Crystal; System; Functional; Remark; Hole optical mass in the jellium-doped pure host at equal carrier density [m0]; ħω_p (unscreened, undoped host with jellium background, equal hole density) [eV]
As-substituted 2H-WSe₂ (P63/mmc, 1% of Se replaced, N_As = 3.2×10²⁰ cm⁻³); layered bulk, periodic dopants (q = 0), undoped r2SCAN+rVV10 cell, w/o SOC; r²SCAN on r²SCAN+rVV10 geometries; "the same calculation in HSE06 missed its lab check; the sampled k-points may miss some valleys"; 0.858; 0.720